According to RPBE//r2SCAN+rVV10, the removal of one surface atom as GaF3(g) on reorganized amorphous InGaZnO4 surface with OH termination after HF adsorption to a coverage of 3.4 nm⁻² (simulation cell with a 1.16 nm² cross-section parallel to the surface) (remark: not checked against measurements; a rebuilt layer, which a real surface needn't reach; an upper bound; one patch of a glass that a learned potential made) has an energy required for removal at the least strongly held site found, any ligands being taken from the surface of 2.34 eV.
According to transition-state theory on optB88-vdW//r2SCAN+rVV10, WCl5 adsorbed on a full inhibitor layer of acetic acid (bound by AcOH + OH* → C2H3O2* + H2O; 3.4 per nm²) on non-crystalline SiO2 with 4.1 surface OH groups per square nanometer (cell footprint 1.45 nm²) (remark: not checked against measurements; one patch of a glass that a learned potential made; the slab has a lower form; with estimated vibrations) has an Arrhenius activation energy of molecular desorption at 400 °C of 1.25 eV, a log10 of the rate coefficient for molecular desorption in s⁻¹ at 250 °C of 5.2, a log10 of the rate coefficient for molecular desorption in s⁻¹ at 400 °C of 7.9 and a log10 of the rate coefficient for molecular desorption in s⁻¹ at 550 °C of 9.6.